DFT results

NiAl (nickel monoaluminide) [R-3m, No. 166], biaxially strained by +3% in the (0001) plane / SevenNet-l3i5 (machine-learned potential) / E<sub>strained</sub> − E<sub>unstrained</sub>: 15.92 meV per atom / mean biaxial stress (tension positive): 6.096 GPa
HfZrNbN<sub>3</sub> [I4mm, No. 107], under biaxial strain of +2% in the (110) plane, other dimensions fixed / MACE-MPA-0 (machine-learned potential) / E<sub>strained</sub> − E<sub>unstrained</sub>: 17.66 meV per atom / mean biaxial stress (tension positive): 11.42 GPa
Ga<sub>6</sub>PAs<sub>5</sub> [Cm, No. 8], biaxially strained by -0.75% in the (001) plane / GFN1-xTB (tight binding) / E<sub>strained</sub> − E<sub>unstrained</sub>: 1.011 meV per atom / mean biaxial stress (tension positive): -0.922 GPa
rocksalt titanium nitride, -0.8% uniaxial strain parallel to [001] / MEAM (force field) / E<sub>strained</sub> − E<sub>unstrained</sub>: 1.182 meV per atom / stress along the uniaxial loading direction (positive for tension): -5.015 GPa
PdAuSn<sub>8</sub> [C222, No. 21], biaxially strained by -0.75% in the (001) plane / PET-OMat-S (machine-learned potential) / E<sub>strained</sub> − E<sub>unstrained</sub>: 0.811 meV per atom / mean biaxial stress (tension positive): -0.652 GPa
InGa<sub>2</sub>N<sub>3</sub> [Cmc2<sub>1</sub>, No. 36], -1.5% uniaxial strain parallel to [100] / PET-OMAD-S (machine-learned potential) / E<sub>strained</sub> − E<sub>unstrained</sub>: 2.040 meV per atom / stress along the uniaxial loading direction (positive for tension): -3.433 GPa
In3AlN4 [C2/m], +1% uniaxial strain along [010] / PBE / E<sub>strained</sub> − E<sub>unstrained</sub>: 0.935 meV per atom / stress along the uniaxial loading direction (positive for tension): 2.641 GPa
MoW3Se8, sheet, +3% biaxial strain in its plane / PBEsol / E<sub>strained</sub> − E<sub>unstrained</sub>: 23.99 meV per atom / mean in-plane 2D stress (positive = tensile): 3.979 N/m
tetragonal lanthanum vanadate, biaxially strained by -1% in the (100) plane / PBE / E<sub>strained</sub> − E<sub>unstrained</sub>: 2.804 meV per atom / mean biaxial stress (tension positive): -2.798 GPa
beta-quartz silica, +4.5% uniaxial strain parallel to [1-100] / BKS (force field) / E<sub>strained</sub> − E<sub>unstrained</sub>: 11.94 meV per atom / stress along the uniaxial loading direction (positive for tension): 6.400 GPa
BiSb<sub>3</sub>Te<sub>6</sub> [Cm, No. 8], under biaxial strain of +2.4% in the (100) plane, other dimensions fixed / PBE+D3(BJ) / E<sub>strained</sub> − E<sub>unstrained</sub>: 10.69 meV per atom / mean biaxial stress (tension positive): 2.114 GPa
MgCdS2 [R3m], +2% biaxial strain in the (0001) plane, other dimensions held / PET-OMat-S (machine-learned potential) / E<sub>strained</sub> − E<sub>unstrained</sub>: 7.472 meV per atom / mean biaxial stress (tension positive): 2.327 GPa
InGaTe<sub>2</sub> [I222, No. 23], -1% uniaxial strain parallel to [100] / PET-OMat-S (machine-learned potential) / E<sub>strained</sub> − E<sub>unstrained</sub>: 0.396 meV per atom / stress along the uniaxial loading direction (positive for tension): -0.413 GPa
half-Heusler YNiBi [F-43m, No. 216], biaxially strained by -1.5% in the (001) plane / PBE / E<sub>strained</sub> − E<sub>unstrained</sub>: 6.399 meV per atom / mean biaxial stress (tension positive): -2.980 GPa
Pt [Fm-3m], -1.5% biaxial strain in the (001) plane, other dimensions held / PET-OMAD-S (machine-learned potential) / E<sub>strained</sub> − E<sub>unstrained</sub>: 12.17 meV per atom / mean biaxial stress (tension positive): -9.104 GPa
GaTaO<sub>4</sub> (gallium tantalate) [Cmc2<sub>1</sub>, No. 36], biaxially strained by +2% in the (010) plane / PET-OMat-S (machine-learned potential) / E<sub>strained</sub> − E<sub>unstrained</sub>: 5.372 meV per atom / mean biaxial stress (tension positive): 3.240 GPa
Sn<sub>2</sub>GeSi [Pmm2, No. 25], under biaxial strain of +2% in the (001) plane, other dimensions fixed / PET-OMat-S (machine-learned potential) / E<sub>strained</sub> − E<sub>unstrained</sub>: 7.666 meV per atom / mean biaxial stress (tension positive): 2.042 GPa
Ba<sub>2</sub>ZrTiO<sub>6</sub> [P4/mmm, No. 123], under biaxial strain of -2.4% in the (100) plane, other dimensions fixed / PET-OMat-S (machine-learned potential) / E<sub>strained</sub> − E<sub>unstrained</sub>: 20.09 meV per atom / mean biaxial stress (tension positive): -10.05 GPa
VAsO5 [P-1], +2% biaxial strain in the (001) plane / vdW-DF2 / E<sub>strained</sub> − E<sub>unstrained</sub>: 4.391 meV per atom / mean biaxial stress (tension positive): 2.226 GPa
In2GaAlN4 [Pc], +0.8% biaxial strain in the (001) plane / PBE / E<sub>strained</sub> − E<sub>unstrained</sub>: 1.750 meV per atom / mean biaxial stress (tension positive): 2.580 GPa
Fe<sub>4</sub>N (tetrairon nitride) [Pm-3m, No. 221], +0.5% uniaxial strain parallel to [001] / rSCAN (remark: doubtful) / E<sub>strained</sub> − E<sub>unstrained</sub>: 0.206 meV per atom / stress along the uniaxial loading direction (positive for tension): 1.177 GPa
HfZr<sub>2</sub>Se<sub>6</sub> [C2/m, No. 12], +0.8% uniaxial strain parallel to [100] / PBE+D3(BJ) / E<sub>strained</sub> − E<sub>unstrained</sub>: 0.494 meV per atom / stress along the uniaxial loading direction (positive for tension): 0.848 GPa
AlCu [R-3m, No. 166], +0.5% uniaxial strain parallel to [0001] / PET-OMAD-S (machine-learned potential) / E<sub>strained</sub> − E<sub>unstrained</sub>: 0.327 meV per atom / stress along the uniaxial loading direction (positive for tension): 1.576 GPa
wolframite-type magnesium tungstate [P2/c, No. 13], biaxially strained by -0.8% in the (100) plane / AM05 / E<sub>strained</sub> − E<sub>unstrained</sub>: 1.058 meV per atom / mean biaxial stress (tension positive): -1.909 GPa
wurtzite zinc oxide, +2.4% uniaxial strain parallel to [0001] / PBEsol / E<sub>strained</sub> − E<sub>unstrained</sub>: 3.141 meV per atom / stress along the uniaxial loading direction (positive for tension): 3.673 GPa
wurtzite magnesium oxide [P6<sub>3</sub>mc, No. 186], under biaxial strain of +2% in the (10-10) plane, other dimensions fixed / PBE / E<sub>strained</sub> − E<sub>unstrained</sub>: 6.993 meV per atom / mean biaxial stress (tension positive): 4.662 GPa
MgZn<sub>3</sub>O<sub>4</sub> [Cm, No. 8], biaxially strained by -1.2% in the (100) plane / r2SCAN / E<sub>strained</sub> − E<sub>unstrained</sub>: 2.352 meV per atom / mean biaxial stress (tension positive): -2.689 GPa
InGaO<sub>3</sub> [Cm, No. 8], +2% uniaxial strain parallel to [010] / SevenNet-0 (machine-learned potential) / E<sub>strained</sub> − E<sub>unstrained</sub>: 2.457 meV per atom / stress along the uniaxial loading direction (positive for tension): 3.082 GPa
W3MoO12 [P4mm], -2% biaxial strain in the (001) plane / PBEsol (remark: doubtful) / E<sub>strained</sub> − E<sub>unstrained</sub>: 15.76 meV per atom
Si4GeSn3 [P2], -2% biaxial strain in the (001) plane / GFN1-xTB (tight binding) / E<sub>strained</sub> − E<sub>unstrained</sub>: 5.094 meV per atom / mean biaxial stress (tension positive): -1.679 GPa
MnFeNi<sub>2</sub> [Pmmm, No. 47], biaxially strained by -2.4% in the (001) plane / MEAM (force field) / E<sub>strained</sub> − E<sub>unstrained</sub>: 12.84 meV per atom / mean biaxial stress (tension positive): -7.487 GPa
Ga<sub>2</sub>S<sub>2</sub>Te [I4<sub>1</sub>md, No. 109], biaxially strained by +3.6% in the (001) plane / r²SCAN+D3(BJ) / E<sub>strained</sub> − E<sub>unstrained</sub>: 13.58 meV per atom / mean biaxial stress (tension positive): 2.390 GPa